Computed values

compound; symmetry; system; theory; DOS within ~0.4 eV of EF [states/eV per atom]
MoSiC2; P3m1; silicon-site gallium (site 1 of 2), 25% Ga; PBE+SOC; 0.443
TiCoNiSi6; P3m1; silicon-site copper (next to 3 Co, 6 Si and 1 Ti), 1 in 24; DFT-PBEsol; 0.351
Ru4PdNi3Si4; Pm; neutral silicon monovacancy (next to 6 Ni, 1 Pd and 2 Ru), 24-atom cell; DFT-r2SCAN; 0.810
K2PdH4; I4/mmm; neutral potassium monovacancy, 35-atom cell; DFT-PBE; 0.172